DFT results

* (0001) CrN2H2 surface (space group P63/mmc), spin-unpolarized: r2SCAN+rVV10 surface energy 0.21 J/m2
* (001) tungstic oxide surface (space group I-42d): r2SCAN+U surface energy 0.70 J/m2
* (102) ordered CdSb0.25P0.75 surface (space group Pc): r2SCAN+rVV10 (remark: may be polar) surface energy 0.73 J/m2
* (111) TlSn2Br5 surface (space group P21/c): r2SCAN+rVV10 surface energy 0.23 J/m2
* (100) Ir2B surface (space group P42/mnm): r2SCAN surface energy 1.24 J/m2
* (111) Zr6S surface (space group F222): r2SCAN surface energy 1.62 J/m2
* Zn2TiGeN4 (space group Pc), (230) surface: r2SCAN (remark: may be polar) surface energy 1.82 J/m2
* (112) CaIn5Pb2 surface (space group P4/mmm): r2SCAN surface energy 0.39 J/m2
* TaMo3 (space group P4/nmm), (112) surface: r2SCAN surface energy 3.29 J/m2
* (001) ordered Rb2Te1.5S1.5 surface (space group P1): r2SCAN+rVV10 surface energy 0.28 J/m2
* Na13Sc2As3 (space group P-3m1), (0001) surface: r2SCAN surface energy 0.12 J/m2
* (11-20) BaCa2SbN surface (space group P63/mmc): r2SCAN surface energy 0.89 J/m2
* (20-21) BeWN2 surface (space group P63mc): r2SCAN+rVV10 (remark: may be polar) surface energy 2.97 J/m2
* ZnSi3P2 (space group Cmc21), (100) surface: r2SCAN surface energy 0.80 J/m2
* (001) Y3AlGeSi4 surface (space group I41md): r2SCAN surface energy 0.61 J/m2
* (2-1-16) NiSn(BO3)2 surface (space group R-3): r2SCAN+U surface energy 1.29 J/m2
* (111) AgSn2Sb3 surface (space group Cc): r2SCAN+rVV10 (remark: perhaps lowered by a distortion) surface energy 0.58 J/m2
* (10-12) ScZr2N3 surface (space group P-3m1): PBEsol surface energy 1.57 J/m2
* (131) Nb6C5H surface (space group C2/m): r2SCAN surface energy 1.69 J/m2
* Sr3Al2Si3O12 (space group Ia-3d), (100) surface: r2SCAN surface energy 1.24 J/m2
* Cs2AlTi2BO8 (space group Pna21), (010) surface: r2SCAN surface energy 0.74 J/m2
* (210) CuBe2BS4 surface (space group P-42m): r2SCAN surface energy 0.76 J/m2
* NiPtCr2O6 (space group R3), (10-17) surface: r2SCAN+U (remark: may be polar) surface energy 1.77 J/m2
* RhIrTeO6 (space group P42nm), (211) surface: r2SCAN surface energy 1.10 J/m2
* Ir4Sb9As3 (space group R3), (12-32) surface: r2SCAN+rVV10 (remark: may be polar) surface energy 1.34 J/m2
* Pb3MoO6 (space group Pnma), (210) surface: r2SCAN surface energy 0.31 J/m2
* (100) Mg3Ni20B6 surface (space group Fm-3m), spin-unpolarized: PBEsol surface energy 2.55 J/m2
* BaSr3In6Ga2Ge15 (space group R3), (02-21) surface: r2SCAN (remark: perhaps lowered by a distortion) surface energy 0.69 J/m2
* (103) cadmium silicon arsenide surface (space group P-42c): r2SCAN+rVV10 (remark: perhaps lowered by a distortion) surface energy 0.74 J/m2
* (20-1) Ga4Al6BiSb7As2 surface (space group P1): r2SCAN surface energy 0.62 J/m2
* (111) LuPb3 surface (space group Pm-3m): r2SCAN surface energy 0.38 J/m2
* (110) Na2CaCrRe2B9P15 surface (space group Cm), spin-unpolarized: r2SCAN (remark: may be polar) surface energy 1.82 J/m2